Calculated properties

crystal, symmetry, system, method, remark, result
beta-CSi, -, "aluminum-oxygen pair (AlSi–OC), most stable geometry for each charge state", DFT-HSE06, not checked against measurements, "lowest eigenvalue of the elastic dipole tensor in charge state +1, with the Fermi level at the VBM (positive for lattice expansion) 1.1 eV; intermediate principal double-force moment of the defect (elastic dipole, positive = expansive), charge +1, Fermi level at the top of the valence band 1.7 eV; highest principal component of the elastic dipole tensor, P_max (charge state +1, Fermi level at the valence band maximum, positive for expansion of the host) 1.7 eV"
polar Pca2_1 HfO2(001) slab between the (110) faces of two molybdenum electrodes shorted together, -, "8 cation planes thick, bcc Mo strained to fit the film, abrupt single-domain model, polarization counted from cubic fluorite, with 1/2 O removed and 1/2 N added for each outermost cation at its top interface", TASK on r2SCAN+rVV10 geometries, "not checked against measurements; such voltages were far off in lab checks, mostly with the wrong sign", "built-in potential difference at zero D field (electron SBH, top minus bottom) -0.32 V"
Hf(NEtMe)4 adsorbed on bare rutile SnO2(110), -, "molecular adsorbate, areal density 0.58 nm⁻²", ωB97M-V//r2SCAN+rVV10, "not checked against measurements; partly dissociated, with a bond stretched by over 18%; depends on the slab's thickness; at best metastable, as a reacted form is lower in r2SCAN+rVV10", "adsorption energy, defined as E(adsorbate/surface) − E(surface) − E(free adsorbate) -3.96 eV"
"Ru(0001), with a quarter layer of O in hcp hollows (2×2)", -, "C atom (in C9H15Pt; bonded to H, 2 C and Pt; one of 4 alike) of the adsorbed product of the step Pt(MeCp)Me3 → C9H15Pt* + H* (Pt(MeCp)Me3 dissociates at a C-H bond of the ring's methyl), coverage 0.99 per nm²", PBEsol ΔSCF on r2SCAN+rVV10 geometries, not checked against measurements; the product may have lower forms, "core-level C 1s binding-energy shift (relative to C bonded to H, 2 C and Pt in gaseous Pt(MeCp)Me3, C-C 1.43 Å, C-Pt 2.33 Å, after adding the adsorbate-free surface's work function) -0.20 eV"
Hf(HBr)(NH)Br* formation from Hf(NH2)Br2* on Hf/N-terminated HfN(100), -, -, harmonic transition-state theory on r2SCAN+rVV10//rev-vdW-DF2, "the same calculation in rev-vdW-DF2 missed its lab check on barriers; the path's real top is probably higher; probably too high; only an estimate, as no saddle converged", log10 k_f(200 °C) in s⁻¹ -10.6; log10 k_f(300 °C) in s⁻¹ -6.2; log10 k_f(400 °C) in s⁻¹ -3.0; common logarithm of the rate constant of the back reaction in s⁻¹ at 300 °C 13.0
bare α-Al2O3(0001), -, "reaction SiH(NMe2)3 → SiH(NMe2)2* + NMe2* (dissociative adsorption), periodic cell with a 1.37 nm² cross section", transition-state theory on rev-vdW-DF2//r2SCAN+rVV10, r2SCAN+rVV10 missed its lab check on barriers, log10(k_f/s⁻¹) at 100 °C starting from the adsorbed pre-reaction complex 6.7; log10(k_f/s⁻¹) at 200 °C starting from the adsorbed pre-reaction complex 8.0; log10(k_f/s⁻¹) at 300 °C starting from the adsorbed pre-reaction complex 8.8; log10(k_f/s⁻¹) at 400 °C starting from the adsorbed pre-reaction complex 9.4
reaction Mo(CH2CHCH2)Cp(CO)2* → Mo(CH2CHCH2)(CO)2* + (Cp)* on Mo(321) precovered with 6.6 CO per nm², -, simulation cell of 1.67 nm² in the surface plane, rev-vdW-DF2, "this method missed its lab check on clean surfaces' barriers; the barrier may be far too high, as the path may not begin at the reactant's lowest pose; the path may rise further; any barrier to entering the layer is left out; only an estimate, as no saddle converged", saddle-point energy with respect to the gaseous reactant -0.67 eV
Bi_5 cluster supported on a WS2 monolayer, -, most stable flat-lying geometry, r2SCAN+rVV10, -, shortest Bi-Bi internuclear distance in the cluster 2.83 angstrom; shortest interatomic distance to S in the surface 3.52 angstrom; sum of the Bader charges of the cluster atoms 0.25 e; total Hirshfeld spin moment of the cluster 0.9 Bohr magnetons; cluster/support interaction energy with the isolated cluster kept at its adsorbed geometry (positive for attraction) 0.98 eV
gas-phase dissociative ionization e⁻ + ZnH(NHtBu) → Zn(NHtBu) + H⁺ + 2 e⁻, -, -, CCSD(T)//ωB97X-D3(BJ), not checked against measurements, 0 K thermochemical threshold energy 17.11 eV
monoclinic O2Zr, -, "carbon-strontium pair (CO–SrZr), charge -1, spin 1/2, on the O site with 3 Zr at a mean 2.09 Å, about C1 symmetry, nucleus: O with 1 C at 1.44 Å and 3 Zr at 2.22 to 2.25 Å, 1.44 Å from the atom with the most spin", r2SCAN on HSE06 geometries, -, ¹⁷O nuclear quadrupole coupling e²Qq/h -6.91 MHz; net spin within the atom's Voronoi cell 0.076 electrons
diamond-cubic Ge, Fd-3m, "vacancy of Ge next to interstitial F, at the measured lattice, charge 0, spin 1/2, about Cs symmetry, nucleus: Ge with 4 Ge at 2.44 to 2.46 Å, 4.03 Å from the atom with the most spin, mean of 2 alike", PBEsol on HSE06 geometries, sensitive to the k-mesh; the isotropic part lacks core polarization, ⁷³Ge Fermi contact hyperfine interaction -17.1 MHz; ⁷³Ge axial hyperfine parameter b (defined by A∥ = a + 2b) -1.47 MHz
monolayer GaS on a polar monolayer of α-In2Se3-type Ga2Te3, -, "2×2 on √3×√3 cells, rotated by 30°, the polar layer strained to fit, the polar layer's dipole towards GaS, which lies on its fourfold side", optB86b-vdW, not checked against measurements, calculated bandgap 0.2 eV
"oxygen vacancy in amorphous mixed In–Si oxide, metal ratio In:Si = 14:1", -, "E_F at the CBM, referenced to ½O2", HISS, a learned potential made the glass; not checked against measurements, standard deviation of the defect formation energy across sites (q = +2) 0.76 eV
gaseous AlMe2(hmds), -, name: (bis(trimethylsilyl)amido)dimethylaluminium, binary-encounter-Bethe (BEB) theory on G0W0 levels//ωB97X-D3(BJ), not checked against measurements, total electron ionization cross section at 70 eV 38.1 Å²; total electron ionization cross section at 100 eV 36.4 Å²; total electron ionization cross section at 200 eV 28.1 Å²; total electron ionization cross section at 500 eV 16.1 Å²; total electron ionization cross section at 1000 eV 9.63 Å²
bare β-Ga2O3(010), -, "N atom (in C4H12NSi; bonded to 2 C and Si, and to Ga of the surface) of reacted SiMe2(NMe2)2 (split into C4H12NSi (on Ga and O) and C2H6N (on Ga)), coverage 0.73 per nm²", r2SCAN on r2SCAN+rVV10 geometries, "the surface is metastable, as it has a lower form; other products may be lower", "atoms-in-molecules (AIM) charge on N in the ground state -1.46 e; final-state Bader charge of N, including the core-hole charge -1.30 e; extra electrons in the adsorbate's Bader volumes with the core hole relative to the ground state (overestimate of charge transfer) 0.22"
amorphous 10:1:1 indium-gallium-zinc oxide, -, "O atom (bonded to 4 In at 2.11 to 2.25 Å), non-defective cell, melt-quench realization 7", r2SCAN with semicore states, such values missed their lab check; a learned potential made the glass, ¹⁷O quadrupole coupling constant (C_Q) 2.73 MHz